silicon, nearest-neighbor Al$_{Si}$–O$_{i}$ pair, net spin 0 μB at charge +1 and 1 μB at charge 0 | HSE (remark: one charge is never the lowest (negative U); from an extrapolated curve; such values missed their lab check) | lattice relaxation energy in charge state +1, starting from the relaxed structure of charge state 0 0.62 eV | lattice relaxation energy in charge state 0, starting from the relaxed structure of charge state +1 0.92 eV
adlayer of CHC on Al/Cu-terminated η2-CuAl(001) (axes b < c < a), 1.23 nm² cell | rev-vdW-DF2 (remark: not checked against measurements; the surface itself rearranges; at best metastable in rev-vdW-DF2; may be far too high, as forms that rebuild the surface were set aside) | ΔE$_f$ per adsorbate at 12.2 nm^-2 vs. CH$_4$(g) and H$_2$(g), mean 4.13 eV
Al$_4$Sb$_3$As [P$\bar{4}$3m], Au$_{i}$, an ordered alloy | HSE (remark: a lower state may be missing; a charge may not be stable; this method missed its lab check on levels) | ZPL position for hole capture by a center of charge 0 1.07 eV | relaxation energy for hole capture in charge state 0 0.20 eV | average phonon energy ⟨ħω⟩ for hole trapping at a defect of charge 0 17 meV | classical hole capture barrier (q = 0) 0.97 eV | vertical emission energy for radiative hole capture by the 0 state 0.87 eV | emission FWHM at room temperature for hole capture in charge state 0 0.24 eV
ferroelectric Pca2_1 HfO$_2$(001) film sandwiched between W(110) electrodes under short-circuit conditions, 8 cation planes thick, bcc W strained to fit the film, abrupt single-domain model, polarization counted from cubic fluorite, with 1/2 O added for each outermost cation at its top interface, polarized toward the top interface | PBEsol with a finer k-mesh on r²SCAN+rVV10 geometries (remark: not checked against measurements; includes any change in the interface's reconstruction) | formation energy of the O-rich interface from the stoichiometric one, referenced to O$_2$ at 0 K without correction -4.00 eV per O added
α-cristobalite SiO$_2$(101) terminated by 4.9 non-geminal single silanol groups per nm², reaction O-H* + Ni(iPr-amd)2 → O-Ni(iPr-amd)* + HiPr-amd (first ligand exchange; iPr-amd = N,N'-diisopropylacetamidinato), 1.63 nm² cell | r²SCAN+rVV10 | Ni–O distance for the bond formed in the reaction, in the product 1.79 Å
zinc(II) selenide, P$_{Se}$, charge -1, Td symmetry, local vibrational mode: the only one, 3-fold degenerate | RPBE at r²SCAN's lattice | ω$_{harm}$ (64-site cell, 1 k-point) 374 cm⁻¹
amorphous Al2O3 on amorphous InGaZn4O7, O atom (bonded to 3 Al at 1.83 Å; 2.5 Å from the defect's centre; 5.0 Å into the amorphous Al2O3 from the interface) at an O vacancy with added N (charge -1; 5.3 Å into the amorphous Al2O3 from the interface) in a stack | r²SCAN ΔSCF on HSE06 geometries (remark: atoms' shifts narrowly missed their lab check; one small model of the interface) | O 1s CLS vs. the same atom with the defect absent -1.21 eV
an O vacancy with added NH near the interface of monoclinic HfO2(001) on amorphous SiO2, 0.7 Å into the monoclinic HfO2 from interface 1 | HSE (remark: one site in one model; shallow levels aren't counted; the passivant doesn't stay bonded at the defect; the defect moves or rebonds away from this site; includes a wider rearrangement of the stack; a more oxidized form may be more stable) | thermodynamically stable charge state at E$_F$ = E$_{VBM}$ of monoclinic HfO$_2$ 6 e | defect charge state favoured when the Fermi level sits at the conduction-band minimum of m-HfO$_2$ -2 e
titanium trialuminide [I4/mmm], vacancy-assisted Rh migration, starting from Rh on Al's site and a vacancy of Al, whose lowest pair has Rh moved to Ti's site | RPBE on r²SCAN geometries (remark: not checked against measurements; the host rearranges differently round the pair and the lone vacancy) | impurity–vacancy binding energy (positive if attractive) 0.53 eV
C [Fd-3m], Be on C's site next to O on C's site, charge +1, spin 1/2, about Cs symmetry, nucleus: O with 3 C at 1.59 to 1.61 Å and 1 Be at 1.64 Å, part of the defect, 2.73 Å from the atom with the most spin | HSE | oxygen-17 hyperfine interaction tensor eigenvalue closest to zero 1.25 MHz | oxygen-17 hyperfine interaction tensor eigenvalue with the middle absolute value 4.90 MHz | ¹⁷O A-tensor eigenvalue of largest magnitude 5.37 MHz | core spin-polarisation contribution to A$_{iso}$(¹⁷O) 0.98 MHz
copper dialuminide [I4/mcm], substitutional vanadium on the Al site | r²SCAN (remark: not checked against measurements) | defect formation energy of dissolved V, chemical potentials fixed by bulk V and bulk Al 0.28 eV
free-standing (01$\bar{1}$2)-cut membrane of corundum-structured Al$_2$O$_3$ (R$\bar{3}$c) comprising 8 cationic layers, indexed on a 4.8 × 4.8 × 13.0 Å cell, 2×2 cell, bare, doped with 2 Mg for Al and 1 O vacancy per 97 Å² cell, dopants in the outermost cation layer | LDA on r²SCAN+rVV10 geometries (remark: not checked against measurements) | solution energy (taking up rock-salt MgO and giving off corundum) 0.334 eV per Mg | doping-induced shift of the dopant-side vacuum level relative to the far-side vacuum level -0.46 eV